Within DFT-PBEsol, a (001) film of Au2Cu3 (about 15 Å thick, with lithium in place of the outermost gold) is found to have a mean distance to the nearest neighbour of 2.533 Å, a height between the outermost atoms of 12.52 Å and a distance from a replaced site to the nearest atom of the rest of the film of 2.601 Å.
A neutral Sn vacancy in a sheet of LiSnBr3 (20-atom cell) was studied in r2SCAN+D3(BJ) (remark: doubtful), where its electron affinity equals 5.1 eV.
Within DFT-r2SCAN, the point defect O_{N} (site 3 of 6) in ScAl2B3N6 (Cm, no. 8) (8.33% O doping) is found to have a net spin moment of the cell of 1 μB and a largest spin moment on one atom of 0.230 μB.
The neutral point defect Au_{Pd} (site 3 of 3) in Pd2Au3Cu (C2/m, no. 12) (36-atom cell, chemical potentials of the pure elements) was studied in r2SCAN+SOC (remark: doubtful: it includes the strain energy of another functional's geometry), where its formation energy equals 0.1 eV.
Within BLYP, the point defect Au_{Pt} (9-fold site) in HfPt2NiSi4 (Pm, no. 6) (substitution level 1/8) is found to have a density of states within about 0.4 eV of the Fermi level of 0.363 states/eV per atom.
Within DFT-PBEsol, PdNi4 (I4/m, no. 87) is found to have a density of states within about 0.2 eV of the Fermi level of 1.641 states/eV per atom, a spin polarisation near the Fermi level of -80.98 %, a shear modulus (Hill average) of 90.74 GPa, a Young's modulus (Hill average) of 239.4 GPa, an elastic constant C11 of 324.1 GPa and an elastic constant C12 of 152.0 GPa.
MnB2TiO6 (R-3, no. 148) was studied in SCAN+rVV10, where its largest spin moment on one atom equals 4.527 μB.
Within optB86b-vdW, Mg5STe4 (I-4m2, no. 119) is found to have a hole mass (harmonic mean over directions) of 0.475 m_e.
A neutral Ga vacancy (site 3 of 5) in InGa5N5Sb (P3m1) (36-atom cell, from the pure elements) was studied in DFT-r2SCAN, where its formation energy equals 6.7 eV.
Within SevenNet-l3i5 (machine-learned potential), the (10-10) surface plane of MgAl2B6 (P6/mmm, no. 191) (4.5 Å thick film) is found to have a surface energy of 2.5 J/m².
Within DFT-HSE06, the (111) surface of Nb (Fd-3m) (6.6 Å film) is found to have a calculated band gap of 0.0 eV. Measurements on bulk Nb (Im-3m) find a band gap of 0 eV (a metal, no gap).
Within PBEsol+DMFT, lanthanum orthoferrite (LaFeO3) (Imma, no. 74) is found to have a largest lasting moment of a d shell in the paramagnet of 4.639 μB and a largest instantaneous moment of a d shell of 4.671 μB.
A (10-10) film of MgSc3In2 (parent-cubic {211} orientation, thickness of about 9 Å, with replacement of the outermost indium by lead) was studied in v2-sregTM, where its work function equals 3.6 eV.
Within DFT-HSE06, ScInCrF6 (C2, no. 5) is found to have a formation energy of -3.1 eV per atom.
The (100) surface plane of SrRuGe3 (I4mm, no. 107) (13.3 Å thick film) was studied in r2SCAN+SOC, where its surface energy equals 0.9 J/m².
The point defect Cr_{Mn} in TaNbMoMn (P4mm, no. 99) (substitution level 1/8) was studied in mBEEF, where its density of states within about 0.4 eV of the Fermi level equals 0.659 states/eV per atom.